Computed values

Formula	Case	Method	Remark	Result
freestanding HfO2 membrane with (010) faces and 6 cation layers, derived from the polar oIII polymorph (Pca2_1)	top and bottom surfaces each with 2 adsorbed HCl per 26 Å² cell, polar direction c	HSE06 on r2SCAN+rVV10 geometries	not checked against measurements	surface energy (mean of both faces, relative to the crystal and free HCl at 0 K) -0.14 J/m²; energy relative to the bulk monoclinic (P21/c) phase and free HCl at 0 K 34.3 meV per cation; energy of the crystal that it was cut from relative to the bulk monoclinic (P21/c) phase 72.4 meV per cation; energy change from the bare film (per HCl taken up, negative if favorable) -1.698 eV
a free-standing (211) film of 5 cation layers cut from antipolar orthorhombic (Pbca) ZrO2	indexed on a 10.1 × 5.3 × 5.1 Å cell, with 4 H2O taken up on each face per 91 Å² cell	r2SCAN+rVV10	this method missed its lab check	surface energy (mean of both faces, relative to the crystal and free H2O at 0 K) 0.43 J/m²; energy change from the bare film (per H2O taken up, negative if favorable) -1.500 eV